Calculated properties

1. hydrolytic cleavage of the germanium–silicon bond of the SiGe model compound GeH3-SiH3 by H3O⁺ in aqueous acid, 3 further explicit waters, etchant at 1 mol/L, direct path with no adduct: ωB97M-V/SMD//B3LYP-D4 (remark: this method missed its lab check; the change with temperature is unreliable; ωB97M-V's barriers for Ge and SiGe are far above those from measured etch rates) Gibbs free energy barrier at 80 °C (largest rise from the reactants or any preceding minimum) 212.9 kJ mol⁻¹, lg(k/s⁻¹) per bond from Eyring theory at 80 °C and c(etchant) = 1 mol/L -18.6, Gibbs free energy barrier at 160 °C (largest rise from the reactants or any preceding minimum) 226.1 kJ mol⁻¹, lg(k/s⁻¹) per bond from Eyring theory at 160 °C and c(etchant) = 1 mol/L -14.3
2. Si-N bond breaking in silicon nitride (modeled by the cluster Si(NHSiH3)2(NH2)-NH2) by an aqueous etchant of HF plus H3PO4, 3 further explicit waters, etchant at 1 mol/L, its parts already together, associative path: ωB97M-V/SMD//B3LYP-D4 (remark: this method missed its lab check; the change with temperature is unreliable; ωB97M-V's Si-N barriers are far below those from measured etch rates) Gibbs free energy barrier at 80 °C (largest rise from the reactants or any preceding minimum) 35.9 kJ mol⁻¹, log10 of the reaction rate per bond in 1/s from the Eyring equation at 80 °C with the preassociated etchant complex at 1 M 7.6, Gibbs free energy barrier at 160 °C (largest rise from the reactants or any preceding minimum) 37.3 kJ mol⁻¹, log10 of the reaction rate per bond in 1/s from the Eyring equation at 160 °C with the preassociated etchant complex at 1 M 8.5
3. Si-O bond cleavage in Si(CF3)(OH)2-OSiH3 by OH⁻ in water (cluster model of a low-k film or silane monolayer), 3 further explicit waters, etchant at 1 mol/L, associative path: ωB97M-V/SMD//B3LYP-D4 (remark: this method missed its lab check; the change with temperature is unreliable) Gibbs free energy barrier at 80 °C (largest rise from the reactants or any preceding minimum) 50.0 kJ mol⁻¹, lg(k/s⁻¹) per bond from Eyring theory at 80 °C and c(etchant) = 1 mol/L 5.5
4. aqueous cleavage of the Si-O bond of the silicon oxynitride cluster model Si(NH2)3-OSiH3 by two HF, 3 further explicit waters, etchant at 1 mol/L, its parts already together, associative path: ωB97M-V/SMD//B3LYP-D4 (remark: this method missed its lab check; the change with temperature is unreliable; probably overstates the barrier, as another protonated group would leave first) Gibbs free energy barrier at 80 °C (largest rise from the reactants or any preceding minimum) 75.9 kJ mol⁻¹, log10 of the reaction rate per bond in 1/s from the Eyring equation at 80 °C with the preassociated etchant complex at 1 M 1.6
5. scission of the Si-N bond of SiF3-N(SiH3)2 (a Si3N4 model cluster) by HF2⁻ in aqueous solution, 2 further explicit waters, etchant at 1 mol/L, associative path: ωB97M-V/SMD//B3LYP-D4 (remark: this method missed its lab check; the change with temperature is unreliable; ωB97M-V's Si-N barriers are far below those from measured etch rates) Gibbs free energy barrier at 80 °C (largest rise from the reactants or any preceding minimum) 39.4 kJ mol⁻¹, lg(k/s⁻¹) per bond from Eyring theory at 80 °C and c(etchant) = 1 mol/L 7.0
6. H3PO4-assisted hydrolysis of the Si–Ge bond in the SiGe cluster model SiH3-GeH3 in aqueous solution, 3 further explicit waters, etchant at 1 mol/L, direct path with no adduct: ωB97M-V/SMD//B3LYP-D4 (remark: this method missed its lab check; the change with temperature is unreliable; ωB97M-V's barriers for Ge and SiGe are far above those from measured etch rates) Gibbs free energy barrier at 80 °C (largest rise from the reactants or any preceding minimum) 130.1 kJ mol⁻¹, lg(k/s⁻¹) per bond from Eyring theory at 80 °C and c(etchant) = 1 mol/L -6.4, Gibbs free energy barrier at 160 °C (largest rise from the reactants or any preceding minimum) 144.9 kJ mol⁻¹, lg(k/s⁻¹) per bond from Eyring theory at 160 °C and c(etchant) = 1 mol/L -4.5
7. B–N bond cleavage in B(NH2)2–NHB(NH2)2 (cluster model of BN) by aqueous HF, 3 further explicit waters, etchant at 1 mol/L, associative path: ωB97M-V/SMD//B3LYP-D4 (remark: this method missed its lab check; the change with temperature is unreliable; probably overstates the barrier, as another protonated group would leave first) Gibbs free energy barrier at 80 °C (largest rise from the reactants or any preceding minimum) 45.6 kJ mol⁻¹, lg(k/s⁻¹) per bond from Eyring theory at 80 °C and c(etchant) = 1 mol/L 6.1
8. aqueous cleavage of the Si-H bond of Si(OH)-H on an edge of a ten-atom cage cut from silicon and capped with H, as on a (100) face (a cluster model of silicon) by OH⁻ with N(CH3)4⁺, 3 further explicit waters, etchant at 1 mol/L, its parts already together, associative path: ωB97M-V/SMD//B3LYP-D4 (remark: this method missed its lab check; the change with temperature is unreliable) Gibbs free energy barrier at 80 °C (largest rise from the reactants or any preceding minimum) 47.7 kJ mol⁻¹, log10 of the reaction rate per bond in 1/s from the Eyring equation at 80 °C with the preassociated etchant complex at 1 M 5.8
9. Si-O bond breaking by HF2⁻ in the water-solvated Si(CH3)(OH)2-OSiH3 cluster model of a low-permittivity organosilicate, no further explicit waters, etchant at 1 mol/L, associative path: ωB97M-V/SMD//B3LYP-D4 (remark: this method missed its lab check; the change with temperature is unreliable; with so few waters the barrier may be far off) Gibbs free energy barrier at 80 °C (largest rise from the reactants or any preceding minimum) 44.6 kJ mol⁻¹, lg(k/s⁻¹) per bond from Eyring theory at 80 °C and c(etchant) = 1 mol/L 6.3
10. aqueous-phase scission of the indium–nitrogen bond in In(OH)2(H2O)-NH2 (a molecular model for InN) by H3PO4, 3 further explicit waters, etchant at 1 mol/L, a path on which the metal first binds the new group: ωB97M-V/SMD//B3LYP-D4 (remark: this method missed its lab check; the change with temperature is unreliable; the metal has fewer neighbors than in many solids, so may react far more easily than its film; the metal may hold too few waters; ωB97M-V's barriers on metals are below measured ones) Gibbs free energy barrier at 80 °C (largest rise from the reactants or any preceding minimum) 54.3 kJ mol⁻¹, lg(k/s⁻¹) per bond from Eyring theory at 80 °C and c(etchant) = 1 mol/L 4.8, Gibbs free energy barrier at 160 °C (largest rise from the reactants or any preceding minimum) 53.4 kJ mol⁻¹, lg(k/s⁻¹) per bond from Eyring theory at 160 °C and c(etchant) = 1 mol/L 6.5
11. the aqueous cleavage of the Si-F bond of Si(OH)3-F by water, 1 further explicit water, in pure water, associative path: ωB97M-V/SMD//B3LYP-D4 (remark: this method missed its lab check; the change with temperature is unreliable) Gibbs free energy barrier at 80 °C (largest rise from the reactants or any preceding minimum) 104.5 kJ mol⁻¹, log₁₀(k_TST/s⁻¹) per bond (pure H₂O, 80 °C) -2.6, Gibbs free energy barrier at 160 °C (largest rise from the reactants or any preceding minimum) 117.8 kJ mol⁻¹, log₁₀(k_TST/s⁻¹) per bond (pure H₂O, 160 °C) -1.3
12. aqueous cleavage of the Ti-N bond of Ti(OH)3-NHTi(OH)3 (a cluster model of the oxidised surface of a nitride of Ti) by HF2⁻ with NH4⁺, 3 further explicit waters, etchant at 1 mol/L, its parts already together, a path on which the metal first binds the new group: ωB97M-V/SMD//B3LYP-D4 (remark: this method missed its lab check; the change with temperature is unreliable; rough, as its top isn't a saddle; the metal has fewer neighbors than in many solids, so may react far more easily than its film; the metal may hold too few waters; ωB97M-V's barriers on metals are below measured ones; forms with a further bridge, which can be much lower, were left out) Gibbs free energy barrier at 80 °C (largest rise from the reactants or any preceding minimum) 24.0 kJ mol⁻¹, log10 of the reaction rate per bond in 1/s from the Eyring equation at 80 °C with the preassociated etchant complex at 1 M 9.3
13. aqueous-phase hydrolysis of the Si-C linkage by H3O⁺ in the Si(OH)3-CH3 cluster representing a low-κ organosilicate dielectric, 4 further explicit waters, etchant at 1 mol/L, dissociative path: ωB97M-V/SMD//B3LYP-D4 (remark: this method missed its lab check; the change with temperature is unreliable; a structure keeps a stray imaginary mode; probably too high, as the hydronium must stay beside the bond) Gibbs free energy barrier at 80 °C (largest rise from the reactants or any preceding minimum) 177.2 kJ mol⁻¹, lg(k/s⁻¹) per bond from Eyring theory at 80 °C and c(etchant) = 1 mol/L -13.3, Gibbs free energy barrier at 160 °C (largest rise from the reactants or any preceding minimum) 191.2 kJ mol⁻¹, lg(k/s⁻¹) per bond from Eyring theory at 160 °C and c(etchant) = 1 mol/L -10.1
14. aqueous cleavage of the Si-N bond of Si(SiH3)3-NHSiH3 (a cluster model of silicon-rich nitride) by water (helped by H3PO4), 3 further explicit waters, etchant at 1 mol/L, direct path with no adduct: ωB97M-V/SMD//B3LYP-D4 (remark: this method missed its lab check; the change with temperature is unreliable; ωB97M-V's Si-N barriers are far below those from measured etch rates) Gibbs free energy barrier at 80 °C (largest rise from the reactants or any preceding minimum) 50.7 kJ mol⁻¹, lg(k/s⁻¹) per bond from Eyring theory at 80 °C and c(etchant) = 1 mol/L 5.4, Gibbs free energy barrier at 160 °C (largest rise from the reactants or any preceding minimum) 66.9 kJ mol⁻¹, lg(k/s⁻¹) per bond from Eyring theory at 160 °C and c(etchant) = 1 mol/L 4.9
15. H3PO4-promoted hydrolytic Ge-H bond rupture in the GeH2(GeH3)-H germanium cluster in water, 3 further explicit waters, etchant at 1 mol/L, direct path with no adduct: ωB97M-V/SMD//B3LYP-D4 (remark: this method missed its lab check; the change with temperature is unreliable; ωB97M-V's barriers for Ge and SiGe are far above those from measured etch rates) Gibbs free energy barrier at 80 °C (largest rise from the reactants or any preceding minimum) 165.4 kJ mol⁻¹, lg(k/s⁻¹) per bond from Eyring theory at 80 °C and c(etchant) = 1 mol/L -11.6, Gibbs free energy barrier at 160 °C (largest rise from the reactants or any preceding minimum) 179.8 kJ mol⁻¹, lg(k/s⁻¹) per bond from Eyring theory at 160 °C and c(etchant) = 1 mol/L -8.7
16. scission of the Si-N bond of SiF3-NHSi(NH2)3 (a Si3N4 model cluster) by HF2⁻ in aqueous solution, 3 further explicit waters, etchant at 1 mol/L, associative path: ωB97M-V/SMD//B3LYP-D4 (remark: this method missed its lab check; the change with temperature is unreliable; another path, with a much lower barrier, may be taken instead; ωB97M-V's Si-N barriers are far below those from measured etch rates) Gibbs free energy barrier at 80 °C (largest rise from the reactants or any preceding minimum) 47.6 kJ mol⁻¹, lg(k/s⁻¹) per bond from Eyring theory at 80 °C and c(etchant) = 1 mol/L 5.8